Simulation summary

Crystal; Space group; Case; Functional; Result
SrCuO2; Cmcm; -; PBEsol+U; highest polar LO phonon frequency 615 cm⁻¹
AlVO4; I-4; holes in the valence band; r²SCAN+SOC; "S (900 K, doping 1e+18 cm⁻³) 863 μV/K; S (900 K, doping 1e+19 cm⁻³) 664 μV/K; S (900 K, doping 1e+20 cm⁻³) 466 μV/K; S (900 K, doping 1e+21 cm⁻³) 267 μV/K"